Computed values

Formula & Space group & System & Method & Remark & Result \\
\hline
the reaction Si3H8* → SiH3SiH2SiH2* + H* on Si-terminated tetragonal WSi2(112) precovered with 14.5 Si per nm² & - & 1.24 nm² cell & harmonic transition-state theory on optB88-vdW//rev-vdW-DF2 & the same calculation in rev-vdW-DF2 missed its lab check on clean surfaces' barriers; the barrier may be far too high, as the path may not begin at the reactant's lowest pose; the search may have missed a lower arrangement of the layer & reactive sticking coefficient at 300 °C (log10) -2.9 \\
amorphous form of Ga$_{2}$O$_{3}$ & - & Ga atom (bonded to 4 O; 2.76 Å from the defect) at an O vacancy with one H 2.1 Å away (charge -1; as H on metal; the missing O was bonded to 3 Ga; the metals nearest to the vacant site are Ga at 1.4 Å, Ga at 1.6 Å, Ga at 2.2 Å, Ga at 3.2 Å and Ga at 3.6 Å) & r2SCAN & not checked against measurements; a learned potential made the glass; metals trap two of the electrons; without the cell's charged background, about 0.2 eV higher per unit of positive charge; with the core hole its sign may differ & Ga 1s binding energy shift in the initial-state approximation, relative to the Ga mean in the pristine film 0.17 eV; initial-state Ga 1s core-level binding energy shift relative to the same atom in the defect-free structure -0.14 eV \\
Si dangling bond back-bonded to three O atoms near the interface of SiO$_{2}$ on Si$_{0.5}$Ge$_{0.5}$(001) strained to Si & - & 3.6 Å into the amorphous SiO2 from interface 2, total charge 0, reaction: Si-Cl + H2O → Si-OH + HCl & r2SCAN+rVV10 + transition-state theory with a kT/h prefactor & one path at one site in one model; the reactants have a lower arrangement; not checked against measurements & common logarithm of the forward rate coefficient in s⁻¹, with zero-point correction, at 125 °C -1.3; common logarithm of the forward rate coefficient in s⁻¹, with zero-point correction, at 400 °C 4.7 \\
cadmium-doped wurtzite ZnO (8.33% of cation sites) & - & (0001) film at 0% biaxial strain, one quasi-random Zn44Cd4O48 cell, lowest unconstrained path found for polarization reversal in 48 formula units & HSE06 on r2SCAN+rVV10 geometries & not checked against measurements & ferroelectric switching barrier 56.0 meV per formula unit \\
Au on Si's site near the interface of SiO2 on Si0.75Ge0.25(001) strained to Si & - & 3.6 Å into the Si0.75Ge0.25 from interface 1 & TASK & one site in one model; shallow levels aren't counted & most stable defect charge state with the Fermi energy at the valence-band maximum of Si$_{0.75}$Ge$_{0.25}$ 0.00 e; q (E$_{F}$ at Si$_{0.75}$Ge$_{0.25}$ CBM) -1 e \\
F migration (outward) at Mo$_{3}$Si(110) (Si termination) & - & the most weakly bound atom of an adsorbed layer of 10.3 F atoms/nm² (7 per cell), with the others left on the surface, from its most stable site 2.15 to 4.3 Å deep to that up to 2.15 Å deep & r2SCAN+rVV10 + harmonic transition-state theory on rescaled rev-vdW-DF2 geometries and vibrations & not checked against measurements & log₁₀[k(200 °C)/s⁻¹] 10.1; log₁₀[k(300 °C)/s⁻¹] 10.6; log₁₀[k(400 °C)/s⁻¹] 10.9 \\
low-cristobalite SiO$_{2}$(101) carrying 4.9 single (Q³) SiOH groups per 100 Å² & - & reaction O-H* + Ti(C5Me5)(OMe)3 → O-Ti(OMe)3* + C5Me5H (first ligand exchange), 1.63 nm² cell & HSE06-D3(BJ)//r2SCAN+rVV10 & - & computed E$_{LUMO}$ − E$_{HOMO}$ of the thin slab before the step (surface states counted) 7.75 eV; E$_{HOMO}$ − E$_{vac}$ of the slab before the reaction step -9.20 eV; slab LUMO energy relative to vacuum before the reaction step -1.44 eV; computed thin-slab band gap with surface states for the activated complex 4.18 eV; computed electronic gap of the thin slab model with its surface states following the reaction and release of any volatile product 5.95 eV; position of the slab's highest filled level on the vacuum scale following the reaction and release of any volatile product -8.03 eV \\
MgZnSe$_{2}$ & #115 & Ti-for-Mg substitution (Ti$_{Mg}$), an ordered alloy & r2SCAN+rVV10 & - & nearest-neighbour Ti–Se distance, charge state +2 2.43 Å; titanium displacement from the lattice site in the +2 charge state 0.01 Å; nearest-neighbour Ti–Se distance, charge state +1 2.51 Å; titanium displacement from the lattice site in the +1 charge state 0.00 Å; nearest-neighbour Ti–Se distance, charge state 0 2.58 Å; titanium displacement from the lattice site in the 0 charge state 0.01 Å \\
H interstitial at the (011) twin boundary of C54-type TiSi$_{2}$ & - & one solute atom per 1.13 nm², with a the shortest axis and c the longest & RPBE & not checked against measurements; the fracture surfaces are metastable; may depend strongly on the coverage & Rice-Wang change in cleavage work per impurity atom (negative when embrittling), impurity left in place on cleavage -0.62 eV \\
clean (110) surface of copper & - & band of the Mo-Cl stretch of Cl bonded to Cu and Mo (one mode per cell) at the reacting site after the step MoO2Cl2 → MoO2Cl* + Cl*, 1.1 nm² cell & PBEsol & not checked against measurements; the product may have lower forms & infrared intensity per cell for polarization perpendicular to the surface 5.9 km/mol \\
amorphous Ga-Zn mixed oxide with a molar Ga-to-Zn ratio of 2:1 & - & Ga atom (neighbours O at 1.83, 1.85 and 1.86 Å; H at 1.59 Å; nearest metal Ga at 2.87 Å; 1.59 Å from the defect) at an O vacancy holding two H (charge +2; as one H on metal and a hydroxyl; the missing O was bonded to 2 Ga and 1 Zn; nearest metals Ga at 1.7 Å, Zn at 2.0 Å, Ga at 2.5 Å, Zn at 2.9 Å and Ga at 3.1 Å) & r2SCAN & not checked against measurements; a learned potential made the glass; includes a lasting rearrangement of the glass; without the cell's charged background, about 0.2 eV higher per unit of positive charge; with the core hole its sign may differ & Ga 1s binding energy shift in the initial-state approximation, relative to the Ga mean in the pristine film 0.10 eV; initial-state Ga 1s core-level binding energy shift relative to the same atom in the defect-free structure 0.29 eV \\
SiO$_{2}$/Si(001) interface (model 2) & - & Si dangling bond (backed by three Si, a centre of the Pb family) near the interface, 1.2 Å into the Si from interface 2, total charge 0, reaction: Si-H + NH3 → Si-NH2 + H2 & HSE06 & one path at one site in one model; the bonds that change differ from those named; not checked against measurements & activation barrier in the forward direction 1.96 eV \\
CHCHCCHCHC_ads on platinum (111) & - & - & rev-vdW-DF2 & this method missed its lab check & energy of formation from CH$_{4}$(g) and H$_{2}$(g) 6.16 eV \\
diamond cubic Si & - & complex of substitutional Pt and substitutional Sb (Pt$_{Si}$–Sb$_{Si}$), charge 0, spin 1/2, about Cs symmetry, nucleus: Si with 1 Pt at 2.33 Å and 3 Si at 2.33 to 2.36 Å, 2.33 Å from the atom with the most spin & HSE06 & - & spin density integrated over the atom's Voronoi cell 0.216 electrons; local s-channel spin population (PAW-sphere projection) 0.015 electrons; l = 1 component of the spin population in the atom's PAW sphere 0.078 electrons \\
the aqueous cleavage of the In-O bond of [In(OH)3-OSi(OH)3]⁻ (a cluster model of a silicate of In) by HCl & - & 3 further explicit waters, etchant at 1 mol/L, its parts already together, a path on which the metal first binds the new group & ωB97M-V/SMD//B3LYP-D4 & this method missed its lab check; the metal has fewer neighbors than in many solids, so may react far more easily than its film; the metal may hold too few waters; ωB97M-V's barriers on metals are below measured ones; forms with a further bridge, which can be much lower, were left out & Gibbs energy of activation at 25 °C taken as the largest increase from the reactants or any preceding minimum 25.8 kJ/mol; log10 of the Eyring rate constant per bond (s⁻¹) at 25 °C and 1 M preassociated etchant 8.3 \\
monoclinic HfO$_{2}$ & - & complex of a F-for-O substitution and a Sc-for-Hf substitution (F$_{O}$–Sc$_{Hf}$), in its lowest form at each charge & DD-r2SCAN & the supercell may bias an open shell's anisotropy; not checked against measurements & lowest principal value of the force dipole tensor at defect charge q = +1, Fermi level at the top of the valence band (positive when it dilates the crystal) -0.9 eV; intermediate principal component of the defect elastic dipole in charge state +1, Fermi energy at the valence-band maximum, positive for a defect that expands the host 0.6 eV; largest principal elastic dipole component, q = +1, Fermi level referenced to and set at the VBM (positive sign for lattice dilation) 1.7 eV \\
bare ZnO(10$\bar{1}$0) in the wurtzite structure & - & ordered monolayer of the alcohol C4H10O (R-OH → RO* + H*, R = butyl, H* on a surface anion), 3.98 molecules per nm², 2 per cell & r2SCAN+rVV10 on rev-vdW-DF2 geometries & not checked against measurements; protons moved, so the layer isn't quite the equation's product & per-molecule reaction energy ΔE$_{r}$ (from the uncoated surface and gaseous reactant, ΔE$_{r}$ < 0 favorable) -1.77 eV \\
surface reaction Mo(C$_{6}$H$_{6}$)(CO)$_{3}$* → Mo(cyclo[CCHCHCHCHCH])(CO)$_{3}$* + H* on Mo(110) precovered to 9.1 × 10¹⁴ NH per cm² & - & 1.75 nm² cell & harmonic transition-state theory on RPBE//rev-vdW-DF2 & the layer rearranges into a lower form than its reference; the barrier may be too high, as the path starts above the reactants' lowest state; counts from the reactant's rearranged layer; the top may be too high, as its layer is in a higher form than the reactant's; may be too fast, as any rise to the separated fragments isn't counted & log10 k$_{f}$(200 °C) in s⁻¹ -2.4; log10 k$_{f}$(300 °C) in s⁻¹ 0.4; log10 k$_{f}$(400 °C) in s⁻¹ 2.4 \\
gas-phase insertion reaction of GeH$_{2}$ with SiH$_{2}$Cl$_{2}$ giving GeH$_{3}$SiHCl$_{2}$ & - & - & ωB97M-V//ωB97X-D3(BJ) & - & κ$_{Eckart}$ (highest TS, 100 °C) 1; κ$_{Eckart}$ (highest TS, 200 °C) 1; κ$_{Eckart}$ (highest TS, 300 °C) 1; κ$_{Eckart}$ (highest TS, 400 °C) 1 \\
zinc-blende GaAs & F-43m & Sn on Ga's site next to a vacancy of As, charge +1, spin 1/2, about Cs symmetry, nucleus: As with 4 Ga at 2.44 to 2.50 Å, 2.5 Å from the atom with the most spin & r2SCAN on HSE06 geometries & this charge is never the stable one; the isotropic part lacks core polarization; in a test radical the isotropic part was over 25% off the all-electron value & isotropic part of the ⁷⁵As hyperfine interaction 124 MHz; axial hyperfine interaction parameter b for ⁷⁵As (where A∥ = a + 2b) 14.1 MHz \\
cubic diamond (C) & - & substitutional Na (Na$_{C}$), charge -1, spin 1, about C2v symmetry, nucleus: Na with 12 C at 1.87 to 2.57 Å, part of the defect, 1.87 Å from the atom with the most spin & r2SCAN on HSE06 geometries & - & C$_{Q}$(²³Na) -8.43 MHz; spin density integrated over the atom's Voronoi cell 0.102 electrons \\
bare Ge(100), with buckled dimers (p(2×2)) & - & C atom (in C4H10AlO; bonded to 3 H and Al) of the adsorbed product of the step AlMe2(OiPr) → AlMe(OiPr)* + Me*, coverage 0.78 per nm² & HSE06 ΔSCF on r2SCAN+rVV10 geometries & not checked against measurements; the product may have lower forms & C 1s BE shift from the gas-phase DMAI value for C with bonds to 3 H and Al -1.01 eV \\
amorphous In-Ga-Zn oxide (In:Ga:Zn = 3:2:1) & - & O atom (bonded to 3 In at 2.10 to 2.23 Å), defect-free, quenched sample 6 & HSE06 on r2SCAN geometries & such values missed their lab check; a learned potential made the glass & electric quadrupole coupling constant C_Q of the O-17 nucleus 5.86 MHz \\
amorphous In-Ga-Zn oxide (In:Ga:Zn = 1:4:1) & - & Ga atom (bonded to 4 O; 3.37 Å from the defect) at an O vacancy (charge +2; the missing O was bonded to 3 Ga; nearest metals Ga at 2.4 Å, Ga at 2.8 Å, Ga at 2.9 Å, Ga at 3.2 Å and Ga at 3.3 Å) & HSE06 on r2SCAN geometries & such values missed their lab check; a learned potential made the glass; includes a lasting rearrangement of the glass & quadrupole interaction constant C_Q of the ⁷¹Ga nucleus 22.5 MHz \\